Within HSE06+D3(BJ), an atomically thin sheet of Ti3VTe8 (titanium vanadium telluride) (R-3m, rhombohedral) (1 layer) is found to have an electronic density of states near the Fermi level (within about 0.2 eV) of 0.172 states/eV per atom.
Within SOGGA, Hf4C3N(110) (P4/mmm, tetragonal) (6.9 Å film) is found to have an electronic density of states near the Fermi level (within about 0.2 eV) of 0.184 states/eV per atom.
Within DFT (PBEsol), L10 PtHg is found to have an electronic density of states near the Fermi level (within about 0.2 eV) of 0.266 states/eV per atom and a Fermi-surface average of vF of 10.53 10⁵ m/s.
Within HSE06 hybrid DFT, Zr4VCN4(110) (I4mm, tetragonal) (9.0 Å film) is found to have an electronic density of states near the Fermi level (within about 0.2 eV) of 0.168 states/eV per atom, a spin polarization near EF of 8.23 % and a largest atomic spin magnetic moment of 1.880 Bohr magnetons.